1. PbHgSe2 (P-4m2, #115): r2SCAN+rVV10+SOC energy of mixing ΔE_mix (reference states: HgSe and PbSe, both in space group F-43m) 41.19 meV/atom
2. Pb3HgSe4 (P-43m, #215): GAM (remark: doubtful: the cell and its end members may not have kept one structure) energy of mixing ΔE_mix (reference states: HgSe and PbSe, both in space group F-43m) 25.99 meV/atom